{"formula": "ZrAg₂", "sg": "I4/mmm", "case": "on the lattice of YAg2", "xc": "DFT (PBEsol)", "density of electronic states g(E) within roughly 0.2 eV on either side of the Fermi level [states/eV per atom]": 0.616, "mean Fermi velocity ⟨vF⟩ [10⁵ m/s]": 2.165, "Drude ħω_p (rms average over x, y and z) [eV]": 1.975, "bare in-plane plasma frequency ωp,ab [eV]": 2.190, "Drude plasma energy ħω_p along the c axis [eV]": 1.452, "product of resistivity and electron mean free path, averaged over directions [10⁻¹⁶ Ω m²]": 35.50}
{"formula": "La₂Pt₄ZnAg₃", "sg": "C222", "case": "+2% biaxial strain in the (100) plane, other dimensions held", "xc": "optB86b-vdW", "density of electronic states g(E) within roughly 0.2 eV on either side of the Fermi level [states/eV per atom]": 0.365}
{"formula": "ZrW₃Ge₂", "sg": "I4mm", "xc": "r2SCAN+SOC", "density of electronic states g(E) within roughly 0.2 eV on either side of the Fermi level [states/eV per atom]": 0.359}
{"formula": "Hf₃ZrCN₂", "sg": "I4mm", "xc": "AM05", "density of electronic states g(E) within roughly 0.2 eV on either side of the Fermi level [states/eV per atom]": 0.482}
{"formula": "BaPtBiO₆", "sg": "P312", "case": "+1% uniaxial strain along [11-20]", "xc": "DFT (PBEsol)", "density of electronic states g(E) within roughly 0.2 eV on either side of the Fermi level [states/eV per atom]": 0.826, "strain energy per atom [meV atom⁻¹]": 0.426, "σ (uniaxial, tension positive) [GPa]": 0.881}
{"formula": "Ba₄Mg", "sg": "I4/m", "xc": "DFT (r2SCAN)", "density of electronic states g(E) within roughly 0.2 eV on either side of the Fermi level [states/eV per atom]": 1.401}
{"formula": "Li₃Ga", "sg": "Fm3̄m", "case": "-2.4% biaxial strain in the (110) plane", "xc": "MVS", "density of electronic states g(E) within roughly 0.2 eV on either side of the Fermi level [states/eV per atom]": 0.358, "mean Fermi velocity ⟨vF⟩ [10⁵ m/s]": 8.864}
{"formula": "LuNi₂Si₂", "sg": "I4/mmm", "case": "+2% uniaxial strain along [100]", "xc": "DFT (LDA)", "density of electronic states g(E) within roughly 0.2 eV on either side of the Fermi level [states/eV per atom]": 0.581}
{"formula": "VN₂S₆", "sg": "R3", "case": "+2.25% biaxial strain in the (0001) plane, other dimensions held", "xc": "SOGGA11", "density of electronic states g(E) within roughly 0.2 eV on either side of the Fermi level [states/eV per atom]": 0.373}
{"formula": "Cu3Te2", "sg": "P-3m1", "case": "on the lattice of Ag3Te2", "xc": "PBEsol+D3(BJ)", "density of electronic states g(E) within roughly 0.2 eV on either side of the Fermi level [states/eV per atom]": 0.442}
{"formula": "NbZrC", "sg": "P3m1", "xc": "DFT (r2SCAN)", "density of electronic states g(E) within roughly 0.2 eV on either side of the Fermi level [states/eV per atom]": 0.964, "mean Fermi velocity ⟨vF⟩ [10⁵ m/s]": 2.872, "Drude ħω_p (rms average over x, y and z) [eV]": 4.288, "bare in-plane plasma frequency ωp,ab [eV]": 4.414, "Drude plasma energy ħω_p along the c axis [eV]": 4.026, "product of resistivity and electron mean free path, averaged over directions [10⁻¹⁶ Ω m²]": 8.973}
{"formula": "AlB2-type ZrB2", "sg": "P6/mmm", "case": "-0.5% biaxial strain in the (10-10) plane", "xc": "SCAN", "density of electronic states g(E) within roughly 0.2 eV on either side of the Fermi level [states/eV per atom]": 0.098, "strain energy per atom [meV atom⁻¹]": 0.970, "average in-plane stress (tensile positive) [GPa]": -3.137}
{"formula": "Ta2Nb3CN4", "sg": "P3m1", "xc": "r2SCAN+D3(BJ)", "density of electronic states g(E) within roughly 0.2 eV on either side of the Fermi level [states/eV per atom]": 0.277}
{"formula": "NbPd₂Pt", "sg": "P4/mmm", "xc": "hybrid DFT (HSE06)", "density of electronic states g(E) within roughly 0.2 eV on either side of the Fermi level [states/eV per atom]": 0.998, "mean Fermi velocity ⟨vF⟩ [10⁵ m/s]": 2.968, "isotropic shear modulus μ (Hill approximation) [GPa]": 73.59, "E_Hill [GPa]": 199.6, "c11 [GPa]": 330.5, "c12 [GPa]": 207.4}
{"formula": "Rh₃CoGa₂", "sg": "P3̄m1", "xc": "DFT (r2SCAN)", "density of electronic states g(E) within roughly 0.2 eV on either side of the Fermi level [states/eV per atom]": 0.352, "spin polarisation near the Fermi level [%]": -20.29, "highest spin moment of any atom [Bohr magnetons]": 2.099}
{"formula": "ordered Ba₀.₅Ca₀.₅Mg", "sg": "P4/mmm", "case": "on the lattice of BaSrMg2", "xc": "MS0", "density of electronic states g(E) within roughly 0.2 eV on either side of the Fermi level [states/eV per atom]": 0.924, "mean Fermi velocity ⟨vF⟩ [10⁵ m/s]": 4.044}
{"formula": "trigonal BaSi2", "sg": "P-3m1", "case": "-0.75% biaxial strain in the (0001) plane", "xc": "DFT (r2SCAN)", "density of electronic states g(E) within roughly 0.2 eV on either side of the Fermi level [states/eV per atom]": 0.280, "mean Fermi velocity ⟨vF⟩ [10⁵ m/s]": 5.746, "Drude ħω_p (rms average over x, y and z) [eV]": 3.386, "bare in-plane plasma frequency ωp,ab [eV]": 3.586, "Drude plasma energy ħω_p along the c axis [eV]": 2.943, "product of resistivity and electron mean free path, averaged over directions [10⁻¹⁶ Ω m²]": 28.89}
{"formula": "Nb₂Mo", "sg": "Cmcm", "xc": "vdW-DF3-opt2", "density of electronic states g(E) within roughly 0.2 eV on either side of the Fermi level [states/eV per atom]": 0.823}
{"formula": "PdAuIn", "sg": "Imma", "xc": "BLYP", "density of electronic states g(E) within roughly 0.2 eV on either side of the Fermi level [states/eV per atom]": 0.205}
{"formula": "ordered Al₀.₅Ga₀.₅Pd", "sg": "Cmcm", "xc": "SG4", "density of electronic states g(E) within roughly 0.2 eV on either side of the Fermi level [states/eV per atom]": 0.338}
{"formula": "HfTiZnGa", "sg": "I4̄m2", "xc": "DFT (LDA)", "density of electronic states g(E) within roughly 0.2 eV on either side of the Fermi level [states/eV per atom]": 0.762, "mean Fermi velocity ⟨vF⟩ [10⁵ m/s]": 3.526}
{"formula": "MgCdSe2", "sg": "P4/mmm", "xc": "rev-vdW-DF2", "density of electronic states g(E) within roughly 0.2 eV on either side of the Fermi level [states/eV per atom]": 0.173, "mean Fermi velocity ⟨vF⟩ [10⁵ m/s]": 3.262}
{"formula": "ScIr3", "sg": "Pm-3m", "case": "on the lattice of VIr3", "xc": "TM", "density of electronic states g(E) within roughly 0.2 eV on either side of the Fermi level [states/eV per atom]": 0.933, "mean Fermi velocity ⟨vF⟩ [10⁵ m/s]": 4.364}
{"formula": "LaMgAuAg", "sg": "R3m", "xc": "hybrid DFT (HSE06)", "density of electronic states g(E) within roughly 0.2 eV on either side of the Fermi level [states/eV per atom]": 0.601, "mean Fermi velocity ⟨vF⟩ [10⁵ m/s]": 5.924}